First-principles data

β-Ga2O3 (space group C2/m), Gd on Ga's site, octahedral Ga site, neutral, 1e20 defects/cm³ / PBEsol (partly with r2SCAN force constants) + T-matrix and Boltzmann transport (remark: the same calculation in r2SCAN missed its lab check) / average inverse relaxation time for phonon-defect scattering at 1.5 THz: 25 ns⁻¹ / average inverse relaxation time for phonon-defect scattering at 2 THz: 130 ns⁻¹ / average inverse relaxation time for phonon-defect scattering at 3 THz: 100 ns⁻¹ / average inverse relaxation time for phonon-defect scattering at 4 THz: 60 ns⁻¹ / average inverse relaxation time for phonon-defect scattering at 6 THz: 63 ns⁻¹
the gas-phase protolysis Ta(NH2)3F2 + NH3 → Ta(NH2)4F + HF / ωB97M-V//ωB97X-D3(BJ) (remark: this method missed its lab check on transition metals' reaction enthalpies) / ΔH of reaction at 298 K: 111.3 kJ/mol / free enthalpy of reaction ΔrG at 100 °C and 1 bar: 112.3 kJ/mol / free enthalpy of reaction ΔrG at 200 °C and 1 bar: 112.7 kJ/mol / free enthalpy of reaction ΔrG at 300 °C and 1 bar: 113.1 kJ/mol / free enthalpy of reaction ΔrG at 400 °C and 1 bar: 113.3 kJ/mol
ZrSSe (Se-Zr-S from the bottom) on HfSe₂ bilayer in AbC AbC stacking, stacking listed bottom to top, anions in uppercase, layers strained to a common in-plane lattice constant / DFT (LDA) (remark: not checked against measurements; rough, as the gap is nearly or fully closed) / valence-band maximum (VBM) vs. vacuum above the slab: -5.558 eV / conduction band minimum relative to the top vacuum level: -5.417 eV
cubic Y₂O₃ (space group #206), Ni(Y), charge -2, spin 1/2, on the Y site with 6 O at a mean 2.28 Å, about C1 symmetry, nucleus: Ni with 3 O at 2.01 to 2.06 Å, part of the defect and with the most spin / r2SCAN on HSE06 geometries (remark: transition-metal guests' couplings missed their lab check; the orbital term is left out, and may be large) / ⁶¹Ni anisotropic hyperfine interaction constant b (A∥ = a + 2b): 68.5 MHz
interstitial O near the interface of Al2O3 on 4H-SiC(0001), 4.6 Å into the amorphous Al2O3 from interface 2, the C face, (000-1), of 4H-SiC against Al2O3, bonded to 3 Al at charge -2 / DFT-HSE06 (remark: one site in one model; shallow levels aren't counted) / stable charge state across the 4H-SiC band gap: -2 e
attack of aqueous F⁻, accompanied by NH₄⁺, that breaks the Si–Si bond of the Si cluster model Si(SiH₃)₃-SiH₃, 1 M pre-complexed etchant, +3 explicit H2O, direct reaction, no adduct formed / ωB97M-V/C-PCM//B3LYP-D4 (remark: this method missed its lab check; no saddle was found, so a constrained structure stands in for it) / G_rel of the first TS (Si-F forming, Si-Si breaking) at 25 °C, referenced to the free reactants: 135.1 kJ/mol
amorphous InGaZnO_x (In/Ga/Zn molar ratio 1/1/2), Zn atom (neighbours O at 1.94, 1.96 and 1.98 Å; nearest metal Zn at 2.64 Å; 1.86 Å from the defect) with the most spin in its sphere at an O vacancy with one H 2.1 Å away (charge 0; as H on metal; the missing O was bonded to 1 In, 1 Ga and 2 Zn; the metals nearest to the vacant site are Zn at 1.6 Å, Zn at 1.9 Å, In at 2.2 Å, Ga at 3.0 Å and Ga at 3.5 Å) / DFT-r2SCAN (remark: not checked against measurements; a learned potential made the glass; it may ionize in a larger cell; the isotropic part lacks core polarization; this form is never the stable one in HSE06) / isotropic HFCC of ⁶⁷Zn: 249 MHz / ⁶⁷Zn hyperfine coupling Axx (smallest-magnitude principal value): 238 MHz / principal ⁶⁷Zn hyperfine coupling constant of intermediate magnitude: 240 MHz / principal value of A(⁶⁷Zn) with the largest magnitude: 269 MHz
gaseous i-C4H10, name: isobutane / G0W0@ωB97X-D3(BJ)//ωB97X-D3(BJ) (remark: not checked against measurements) / vertical ionization energy from occupied level 8 (counted from the HOMO, degenerate levels as one): 22.3 eV / vertical ionization energy from occupied level 9 (counted from the HOMO, degenerate levels as one): 25.5 eV
gaseous XeF2, name: xenon difluoride / G0W0@ωB97X-D3(BJ)//ωB97X-D3(BJ) (remark: not checked against measurements) / vertical ionization energy from occupied level 2 (counted from the HOMO, degenerate levels as one): 13.7 eV / vertical ionization energy from occupied level 3 (counted from the HOMO, degenerate levels as one): 14.7 eV / vertical ionization energy from occupied level 4 (counted from the HOMO, degenerate levels as one): 16.0 eV / vertical ionization energy from occupied level 5 (counted from the HOMO, degenerate levels as one): 17.8 eV / vertical ionization energy from occupied level 6 (counted from the HOMO, degenerate levels as one): 26.5 eV / vertical ionization energy from occupied level 7 (counted from the HOMO, degenerate levels as one): 35.9 eV
one Ge atom inserted into a silicon-rich a-SiN:H network containing 13% hydrogen, charge state q = 0, lowest-energy site per supercell, averaged over supercells / PBEsol on r2SCAN geometries (remark: not checked against measurements; the glass is a bond-switching model) / incorporation energy with respect to bulk Ge: 0.83 eV / incorporation energy relative to an isolated Ge atom: -3.32 eV
Ge(001)-(2×1) with all other surface sites capped by H, reaction Ge2H6(g) → Ge2H5* + H* (dissociative adsorption; Ge2H5 goes to the Ge atom and H to the Sn atom) at the two atoms of one dimer (bare Ge and bare Sn), surface cell area 2.56 nm² / transition-state theory on HSE06-D3(BJ)//r2SCAN+rVV10 (remark: r2SCAN+rVV10 missed its lab check on barriers) / log10 r (r in s⁻¹ per free site), from the gas phase at 1 Torr and 300 °C: -0.2 / log10 r (r in s⁻¹ per free site), from the gas phase at 1 Torr and 400 °C: 0.1 / log10 r (r in s⁻¹ per free site), from the gas phase at 1 Torr and 500 °C: 0.4 / log10 of the surface reaction rate constant in s⁻¹, starting from the adsorbed state, at 300 °C: 4.9 / log10 of the surface reaction rate constant in s⁻¹, starting from the adsorbed state, at 400 °C: 6.0 / log10 of the surface reaction rate constant in s⁻¹, starting from the adsorbed state, at 500 °C: 6.9
CuAl2 (space group I4/mcm), free-standing 0.75 nm thick (101) film, 12 atomic layers, both faces Al-terminated and cut 0.34 Å above the next Cu layer, with 4.3 N atoms/nm² adsorbed in an ordered layer on the top face / DFT-r2SCAN (remark: partly reconstructed from the ideal cut) / optimized spacing between layers 1 and 2, counted from the top surface: 0.223 Å / relaxed interlayer distance between layers 2 and 3 from the top (negative because their order is reversed): -0.427 Å / optimized spacing between layers 3 and 4, counted from the top surface: 2.269 Å
bare tetragonal SrTiO3(001), SrO-ended, ordered monolayer of the thiol C10H5F17S (R-SH → RS* + H*, R = 1H,1H,2H,2H-perfluorodecyl, H* on a surface anion) / BEEF-vdW on rev-vdW-DF2 geometries (remark: not checked against measurements; a small difference, which magnifies errors) / differential reaction energy per molecule from 1.65 to 2.20 molecules/nm² (negative = favorable): -2.1 eV / differential reaction energy per molecule from 2.20 to 3.30 molecules/nm² (negative = favorable): -1.5 eV
amorphous InGaZnO_x (In/Ga/Zn molar ratio 5/1/3), O atom (bonded to 2 In and 2 Zn; 3.15 Å from the defect) at an O vacancy holding one H (charge +1; as H on metal; the missing O was bonded to 4 In; nearest metals In at 2.0 Å, In at 2.0 Å, In at 2.3 Å, In at 3.6 Å and In at 3.6 Å) / LAK on r2SCAN geometries (remark: such values missed their lab check; a learned potential made the glass) / electric quadrupole coupling constant C_Q of the O-17 nucleus: -1.69 MHz
hydroxylated α-Al2O3(0001), with 15.3 bridging OH per nm², reaction O-H* + O-Al(acac)2* → (O)2Al(acac)* + Hacac (later ligand exchange; following O-H* + Al(acac)3 → O-Al(acac)2* + Hacac; the grafted Al is bonded to one O and two OH of the surface), 1.37 nm² cell / r2SCAN+rVV10 (remark: so low a frequency is only rough) / imaginary wavenumber of the transition state (lower limit): 75 1/cm
amorphous ZrO₂ on an amorphous Al₂O₃ substrate, Zr atom (bonded to 7 O at 2.06 to 2.28 Å; 3.3 Å from the defect's centre; 4.9 Å into the amorphous ZrO2 from the other interface) at interstitial H (charge +1; 5.1 Å into the amorphous ZrO2 from the interface) in a stack / HSE06 ΔSCF (remark: atoms' shifts narrowly missed their lab check; one small model of the interface; includes a wider rearrangement of the stack) / ΔBE (Zr 3d, same atom, with defect minus without): 0.06 eV
In2O3 (Ia-3) with Br on 2.08% of the O sites (9.5×10²⁰ cm⁻³), periodic array of neutral dopants, at the undoped r2SCAN lattice, no spin-orbit coupling / HSE06 on r2SCAN geometries (remark: not checked against measurements) / rms electron–impurity matrix element times supercell volume at momentum transfer 0.62 Å⁻¹, 1.21 eV from the band edge: 27 eV Å³
a-GaZnO (Ga:Zn = 2:1), O atom (neighbours Ga at 1.83 Å (which has 4 O), Ga at 1.87 Å (5 O), Zn at 1.98 Å (4 O)), sample 3, generated by quenching, no defect introduced / HSE06 ΔSCF on r2SCAN geometries (remark: not checked against measurements; a learned potential made the glass) / oxygen 1s core-level binding energy minus its mean value in the film without defects: 0.07 eV
hydroxylated (1̄11) surface of monoclinic ZrO₂ with 4.5 bridging OH groups per nm², In atom (bonded to 3 C, and to O of the surface) of intact adsorbed InMe3, adsorbed at an areal density of 0.75/nm² / HSE06 ΔSCF on r2SCAN+rVV10 geometries (remark: not checked against measurements; a bond of the surface opens) / In 3d5/2 core-level shift vs. In bonded to 3 C in gas-phase TMIn: -2.00 eV
Al(CH3CH(CH2)CH3)(Me-amd) adsorbed on Al-terminated NiAl(100), Me-amd: N,N'-dimethylacetamidinate / RPBE//rev-vdW-DF2 (remark: the same calculation in rev-vdW-DF2 missed its lab check) / formation energy referenced to solid Al and gas-phase CH₄, NH₃ and H₂: 6.37 eV
gas-phase dissociative electron attachment e⁻ + La(iPr-fmd)3 → La(iPr-fmd)2 + iPr-fmd⁻, iPr-fmd: N,N'-diisopropylformamidinato / PBE0-D3(BJ)//ωB97X-D3(BJ) (remark: not checked against measurements) / thermodynamic threshold energy at 0 K: 2.98 eV
a-InZnO (In:Zn = 1:1), O atom (bonded to 1 In and 3 Zn; 3.17 Å from the defect) at an O vacancy (charge +2; the missing O was bonded to 1 In and 2 Zn; nearest metals Zn at 2.0 Å, Zn at 2.1 Å, In at 2.2 Å, Zn at 3.4 Å and Zn at 3.6 Å) / LAK on r2SCAN geometries (remark: such values missed their lab check; a learned potential made the glass) / electric quadrupole coupling constant C_Q of the O-17 nucleus: -1.23 MHz
ordered In₀.₅Ga₀.₅As, As recoil, CuAu-ordered zinc blende, struck atom bonded to 2 Ga and 2 In, 144-atom supercell at 0 K, kick along [1 -0.03 0.14], 47° off the nearest bond, aimed 1.8 Å wide of the Ga atom 4.5 Å ahead, single trajectory following a 11.9 eV recoil / r2SCAN molecular dynamics / time of maximum E_pot: 228.5 fs / PKA displacement magnitude Δr at maximum E_pot: 4.21 Å / d_min(As–As) reached in the cell: 2.18 Å / shortest As-Ga interatomic distance in the supercell during the trajectory: 2.01 Å / shortest As-In interatomic distance in the supercell during the trajectory: 2.32 Å / d_min(Ga–Ga) reached in the cell: 3.37 Å
a Si vacancy near the interface of pseudomorphic Si on Si0.75Ge0.25(001), 7.4 Å into the Si from interface 1, at a site bonded to 4 Si / HISS (remark: one site in one model; the same calculation in HSE06 missed its lab check) / defect transition level (+1/0) above EV of Si₀.₇₅Ge₀.₂₅: 0.28 eV / defect transition level (0/-1) above EV of Si₀.₇₅Ge₀.₂₅: 0.68 eV
wurtzite-type ZnO(101̄0), clean surface, ligand transfer O* + POCl3 → O-POCl2* + Cl*, which hands Cl to a top Zn atom (originally bonded to 3 O), surface unit cell of 1.34 nm² / r2SCAN+rVV10 / atomic charge of the reacting Zn atom at the transition state from Bader analysis: 1.26 e / atomic charge of the reacting O atom at the transition state from Bader analysis: -1.23 e / atomic charge of the reacting P atom at the transition state from Bader analysis: 3.09 e / atomic charge of the reacting Cl atom at the transition state from Bader analysis: -0.56 e
Si(100)-(2×1) with one NH₂ and one H coadsorbed on each dimer in a non-alternating arrangement along the row, C atom (bonded to 3 H and C; one of 3 alike) of intact adsorbed AlEt3, adsorbed at an areal density of 0.85/nm² / HSE06 ΔSCF on r2SCAN+rVV10 geometries (remark: not checked against measurements) / ΔBE(C 1s) vs. C bonded to 3 H and C in AlEt3(g): -1.82 eV
NH₂ adsorbed on Ru(101̄5) precovered with 2,3-dimethylbutadiene at 1.2 molecules per nm², 1.69 nm² cell, dmbd: 2,3-dimethylbutadiene / rev-vdW-DF2 / minimum adsorbate–surface N–Ru distance: 2.10 Å / r(N–H) within the adsorbate: 1.02 Å
Zn diffusion along the coincidence interface of Rh(111) with O-terminated α-quartz SiO2(0001), matched at 13:4 surface cells, rotated by 13.9°, SiO2 strained by -1.5% and -1.5% / RPBE (remark: the same calculation in r2SCAN missed its lab check; an idealized interface) / Em(Zn_Rh–V_Rh) along [1̄01]: 2.10 eV / Em(Zn_Rh–V_Rh) along [12̄1]: 2.10 eV / zinc interstitial or interstitialcy migration barrier in the [1̄01] direction: 1.17 eV / zinc interstitial or interstitialcy migration barrier in the [12̄1] direction: 1.17 eV
bare molybdenum (110) substrate, band of the antisymmetric deformation of CH3 bonded to Mo and Si (the higher in wavenumber of 2 such; 2 modes per cell) at the reacting site before the step F* + SiMe3* → SiMe3F (earlier: SiMe3F dissociates at its bond to F), 1.1 nm² supercell / rev-vdW-DF2 (remark: such values missed their lab check in r2SCAN+rVV10) / harmonic vibrational frequency (intensity-weighted average): 1412 1/cm
bilayer of GaSe-type GaInS2 (S-Ga-In-S from the bottom) on PtSe2 in AbC BaaB stacking, stacking listed bottom to top, anions in uppercase, layers strained to a common in-plane lattice constant / optB86b-vdW (remark: not checked against measurements) / calculated energy band gap: 1.3 eV
α-quartz GeO₂, Hf(Ge), N↑ − N↓ equivalent to 1 μB at q = +1 and 0 μB at q = 0 / DD-r2SCAN / (+/0) charge transition level above the VBM: 1.44 eV / donor ionization energy (+/0): 6.39 eV
unsupported 6-cation-layer Hf₀.₅Zr₀.₅O₂ (001) slab cleaved from the monoclinic P21/c phase, Hf and Zr in alternate planes, 2×1 cell, bare, doped with 1 La for Hf and 1 interstitial H per 53 Å² cell, dopants in the outermost cation layer at the face with the lower vacuum level before doping / r2SCAN+rVV10 (remark: not checked against measurements) / mean bond-vector displacement upon doping in cation plane 1, counted from the undoped film's higher-vacuum-level face: 0.02 Å / mean bond-vector displacement upon doping in cation plane 2, counted from the undoped film's higher-vacuum-level face: 0.02 Å / mean bond-vector displacement upon doping in cation plane 3, counted from the undoped film's higher-vacuum-level face: 0.04 Å / mean bond-vector displacement upon doping in cation plane 4, counted from the undoped film's higher-vacuum-level face: 0.08 Å / mean bond-vector displacement upon doping in cation plane 5, counted from the undoped film's higher-vacuum-level face: 0.20 Å / mean bond-vector displacement upon doping in cation plane 6, counted from the undoped film's higher-vacuum-level face: 0.63 Å